Computed values

r2SCAN+rVV10 gives triclinic CsZn₄Ga₅Te₃Se₉ (space group P1, #1) a magnetic moment per atom of 0.00 μB per atom.

DFT (r2SCAN) gives chalcopyrite AgInTe₂ a magnetic moment per atom of 0.00 μB per atom.

DFT (r2SCAN) gives VRuPd (space group P4/nmm) a magnetic moment per atom of 0.00 μB per atom.

hybrid DFT (HSE06) predicts that 4H-SiC (space group P6₃mc, #186) has a magnetic moment per atom of 0.00 μB per atom.

DFT (r2SCAN) predicts that orthorhombic RbAlTiO₄ (space group Pna2₁, #33) has a magnetic moment per atom of 0.00 μB per atom.

DFT (r2SCAN) predicts that HfVO4 (space group C2/m) (remark: the magnetic order is undecided) has a magnetic moment per atom of 0.17 μB per atom.

r2SCAN+rVV10 gives monoclinic Cs₂InGaTeS₃ (space group Cm, #8) a magnetic moment per atom of 0.00 μB per atom.

r2SCAN+rVV10 predicts that rhombohedral SrCaHf₂O₆ (space group R3, #146) has a magnetic moment per atom of 0.00 μB per atom.

r2SCAN+rVV10 gives hexagonal Al₃SbAs₂ (space group P6₃mc, #186) a magnetic moment per atom of 0.00 μB per atom.

DFT (r2SCAN) predicts that cubic MgIr₂Ge (space group Fm3̄m, #225) has a magnetic moment per atom of 0.00 μB per atom.

r2SCAN+U predicts that orthorhombic LiHgVO₄ (space group Imma, #74) has a magnetic moment per atom of 0.00 μB per atom.

DFT (r2SCAN) gives hexagonal MgNiSi (space group P6₃mc, #186) a magnetic moment per atom of 0.00 μB per atom.

r2SCAN+rVV10 gives monoclinic Li₂HgS₂ (space group C2/m, #12) a magnetic moment per atom of 0.00 μB per atom.

DFT (r2SCAN) predicts that hexagonal KZnP (space group P6₃/mmc, #194) has a magnetic moment per atom of 0.00 μB per atom.

DFT (r2SCAN) gives monoclinic Hf₂V₄Al₃C₃ (space group C2/c, #15) a magnetic moment per atom of 0.00 μB per atom.

HSEsol predicts that monoclinic Cu₁₂Cd₆ThGe₅Te₂₄ (space group C2, #5) has a magnetic moment per atom of 0.00 μB per atom.